Calculated properties

Tl4WO5 (I4)
functional: DFT (r2SCAN)
mean electron effective mass: 0.46 m_e

Sr2GaSbO6 (Fm-3m)
functional: DFT (r2SCAN)
mean electron effective mass: 0.24 m_e

Ga3AsTe2Br2 (P3m1)
functional: r²SCAN+rVV10
mean electron effective mass: 0.18 m_e

CaTeO3 (Pnma)
functional: r²SCAN, without spin-orbit coupling
mean electron effective mass: 1.49 m_e

inverse spinel Zn2SnO4 (Imma)
functional: DFT (r2SCAN)
mean electron effective mass: 0.25 m_e
measured: Zn2SnO4 (Fd-3m): electron mass = 0.23 m_e

Sr2GaHf2N5 (P3m1)
functional: r²SCAN+rVV10
mean electron effective mass: 0.50 m_e

CaZn2AsP (P2/m)
functional: DFT (r2SCAN)
mean electron effective mass: 0.37 m_e

Ag2HgSI2 (Cmc21)
functional: r²SCAN+D4
mean electron effective mass: 0.29 m_e